Within DFT (PBEsol), rhombohedral Y5Sn3N8 [R-3m] is found to have a V/N of 14 A^3/atom.

monoclinic CoNi4Cu3 [P2/m] ((001) biaxial strain, ε = -1%) was studied in PET-OMat-S (machine-learned potential), where its V/N equals 11 A^3/atom.

Within MACE-MPA-0 (machine-learned potential), trigonal Nb2Os [P-3m1] is found to have a V/N of 17 A^3/atom.

monoclinic Ta2CrFeRu2 [C2/m] was studied in DFT (PBEsol), where its V/N equals 14 A^3/atom.